{"compound": "Zn₄SeS₃F₄", "space_group": "P1, #1", "method": "r2SCAN meta-GGA", "electron effective mass m* [m_e]": 0.65}
{"compound": "YMoN₃", "space_group": "Ama2, #40", "method": "WC", "remark": "doubtful", "electron effective mass m* [m_e]": 0.66}
{"compound": "AlNbO₄", "space_group": "P2₁/c, #14", "method": "AM05", "remark": "doubtful", "electron effective mass m* [m_e]": 0.73}
{"compound": "Cd₄PbSTe₄", "space_group": "R3m, #160", "method": "r2SCAN meta-GGA", "electron effective mass m* [m_e]": 0.23}
{"compound": "K₄Na₃LiS₂Se₂", "space_group": "Fmm2, #42", "method": "DFT (PBEsol)", "electron effective mass m* [m_e]": 0.27}
{"compound": "Y₂ScCu₂AgO₆", "space_group": "C2, #5", "method": "DFT-LDA", "electron effective mass m* [m_e]": 0.70}
{"compound": "CsKCaBrI₃", "space_group": "Imm2, #44", "method": "DFT (PBEsol)", "electron effective mass m* [m_e]": 0.34}
{"compound": "K₂Li₂SnTe₄", "space_group": "C222, #21", "method": "r2SCAN meta-GGA", "electron effective mass m* [m_e]": 0.38}
{"compound": "BeMgGeTe₄", "space_group": "I4̄, #82", "method": "DFT (PBEsol)", "electron effective mass m* [m_e]": 0.28}
{"compound": "LiCaBN₂", "space_group": "I4̄m2, #119", "method": "DFT (PBEsol)", "electron effective mass m* [m_e]": 0.54}
{"compound": "HfPt₂Se₅Te", "space_group": "Cm, #8", "method": "r2SCAN+D3(BJ)", "remark": "doubtful", "electron effective mass m* [m_e]": 0.80}
{"compound": "CsRbTlInTe₂", "space_group": "Pm, #6", "method": "GAM", "electron effective mass m* [m_e]": 1.82}